Computed values

wurtzite AlN (space group P63mc), Be on Al's site next to S on N's site, charge +1, spin 1/2, about Cs symmetry, nucleus: Al with 4 N at 1.87 to 1.90 Å, 1.9 Å from the atom with the most spin, mean of 2 alike by DD-PBE0 on HSE06 geometries (remark: the isotropic part lacks core polarization) → isotropic ²⁷Al hyperfine coupling a -27.0 MHz, axial ²⁷Al hyperfine coupling b (A∥ = a + 2b) 1.22 MHz